yttrium nickel germanide (Y3Ni4Ge4) (space group Immm)
functional: HISS
calculated electronic band gap: 0.00 eV

SnSi6C3 (space group R3m)
functional: rev-vdW-DF2
electronic DOS in a window of about ±0.2 eV centered on the Fermi energy: 0.193 states/eV per atom

HfTiZr2Ta4Ge4 (space group P4mm), -2% uniaxial strain along [100]
functional: GGA-PBEsol
electronic DOS in a window of about ±0.4 eV centered on the Fermi energy: 0.527 states/eV per atom
E_strained − E_unstrained: 1.411 meV per atom
σ (uniaxial, tension positive): -1.115 GPa

ZrSnO4 (space group Pmmm)
functional: HSE06
density: 6.093 g/cm^3
average nearest-neighbor distance ⟨dNN⟩: 2.076 Å

indium scandium aluminum nitride (InSc2Al4N7) (space group R3m), -2% biaxial strain in the (0001) plane
functional: GGA-PBEsol
electron effective mass m*: 0.42 m_0

molybdenum manganese iridium germanide (MoMnIrGe) (space group F-43m), +1% uniaxial strain along [001]
functional: GGA-PBEsol
remark: doubtful
density: 12.60 g/cm^3
average nearest-neighbor distance ⟨dNN⟩: 2.611 Å
minimum first-shell distance around Ir: 2.611 Å
distance from iridium to the furthest atom in its first coordination sphere: 2.611 Å
mean transverse strain ε_trans: -0.357 %

scandium gold sulfide (ScAuS2) (space group R-3m)
functional: HSE06
calculated electronic band gap: 1.92 eV

silver gallium selenide (AgGaSe2) (space group P42/m), on the lattice of AuGaSe2
functional: M06-SX
energy at which optical absorption first reaches 10 per micrometre: 4.297 eV
reflectance at 589 nm: 14.58 %
optical constant n at 589 nm: 2.235
imaginary refractive index (589 nm): 0.000
optical constant n at 193 nm: 2.334
imaginary refractive index (193 nm): 1.389
experimental value: unstrained AgGaSe2 (chalcopyrite, I-42d): refractive index 2.57

HfSn2GeO6 (space group R3)
functional: rev-vdW-DF2
mean atomic volume: 16.2 A^3/atom

ordered Ga0.5Al0.5P0.5As0.5 (space group Pmm2)
functional: evGW0@r2SCAN
calculated electronic band gap: 2.05 eV

indium thallium aluminum arsenide (In2Tl2Al3As7) (space group R3m)
functional: SevenNet-0 (machine-learned potential)
mean atomic volume: 27.7 A^3/atom

Sr2AuIn (space group Amm2)
functional: HSE06
bulk modulus B: 30 GPa

Ge2CdBi2 (space group I4/mmm)
functional: r²SCAN
remark: without LO-TO splitting
highest optical phonon frequency at Γ: 157 cm⁻¹

TiCo6Ge6 (space group P6/mmm), -0.75% uniaxial strain along [0001]
functional: PET-OMat-S (machine-learned potential)
E_strained − E_unstrained: 0.821 meV per atom
σ (uniaxial, tension positive): -2.697 GPa

tantalum tungsten tin sulfide (TaW2SnS8) (space group P3m1), +3% uniaxial strain along [11-20]
functional: r2SCAN+rVV10
electronic DOS in a window of about ±0.4 eV centered on the Fermi energy: 0.200 states/eV per atom

C4H5N3Se5 (space group P-1)
functional: rVV10
mean atomic volume: 15.7 A^3/atom

MnAl intermetallic (space group Pm-3m), +2.4% biaxial strain in the (001) plane
functional: MS1
mean atomic volume: 12.8 A^3/atom

MgLa2Cu3Al4 intermetallic (space group P-4m2), -1.2% biaxial strain in the (100) plane
functional: r²SCAN
electronic DOS in a window of about ±0.2 eV centered on the Fermi energy: 0.613 states/eV per atom
E_strained − E_unstrained: 2.406 meV per atom
average in-plane stress (σxx + σyy)/2 (tensile > 0): -1.718 GPa

PbB2S4 (space group I422)
functional: RS-DDH
calculated direct band gap: 3.491 eV

Ba3LaAu4 (space group P4/mmm)
functional: PET-OMat-S (machine-learned potential)
ΔEf: -0.72 eV per atom

NiCu6 intermetallic (space group R-3)
functional: rMS-RPBEl
electronic DOS in a window of about ±0.2 eV centered on the Fermi energy: 0.381 states/eV per atom

SrMg2InGe (space group I4mm), at 3 GPa
functional: GGA-PBEsol
mean atomic volume: 23.5 A^3/atom

tantalum chromium boride (TaCr2B4) (space group Immm)
functional: MACE-MPA-0 (machine-learned potential)
mean atomic volume: 8.8 A^3/atom

VHf2TaSi4 (space group Pmmm)
functional: r²SCAN
density: 9.244 g/cm^3
average nearest-neighbor distance ⟨dNN⟩: 2.588 Å
lattice constant a: 3.650 Å
lattice parameter b: 4.580 Å
c lattice constant: 7.534 Å
mean distance between the vanadium site and the 4 closest atoms: 2.530 Å